Computed values

compound, space group, system, method, remark, work function [eV], measured
CoFe, -, "(110)-oriented slab, about 10 Å thick, with Pt for the outermost Fe", PBE, -, 5.36, -
merenskyite (PdTe₂), -, "(112̄0) face, 10.1 Å film", PBEsol, -, 4.69, -
γ′-NbCo₃(111) surface, -, 6.2 Å film, PBEsol, -, 5.00, -
orthorhombic ordered Zr₀.₅Ti₀.₅Si(010) surface, Pmc2₁, 15.5 Å film, PBEsol, -, 3.80, -
Bi3SbTe6, -, "Pb substituting for Bi (site 1 of 3) in a sheet, 1 in 6", PBE, -, 5.24, -
L12 Cu₃Au(111) surface, -, 6.4 Å film, r2SCAN, "doubtful: the k-mesh, or the interpolation on it, may be too coarse", 4.95, -
tetragonal GaSb(100) surface, I4̄m2, 8.2 Å film, LDA, -, 4.64, "GaSb (F-43m): work function = 4 eV (single crystal, (100) face, p-type)"
InGaNSb, P3m1, "(11-20) surface, 5.8 Å film", PBEsol, -, 4.67, -
rhombohedral CuCrS₂(112̄0) surface, R3m, 3.5 Å film, PBEsol, -, 4.81, -
Bi₂Sb₂S₃Te₃, -, "substitutional Mg impurity at the Bi site in a sheet, 1 in 4", PBEsol, doubtful, 5.37, -
orthorhombic ordered Ba₀.₅Ca₀.₅Si₂(110) surface, C222₁, 13.0 Å film, BLYP, -, 2.43, -
Y2Ni2Al, Immm, "(100) surface, 4.1 Å film", AM05, -, 2.90, -
orthorhombic Ca₂Cu(010) surface, Pnma, 6.2 Å film, r2SCAN, -, 3.04, -
C49-TiSi₂(100) surface, -, 7.0 Å film, r2SCAN, -, 4.35, TiSi2 (Fddd): work function = 4 eV (approximate mid-value of reported values)
fluorite-type CoSi2, Fm-3m, "(110) surface, 7.5 Å film", PBE, -, 4.99, CoSi2 (Fm-3m): work function = 4.4 eV
L11 NiCu(112̄0) surface, R3̄m, 3.8 Å film, PBE, -, 4.47, -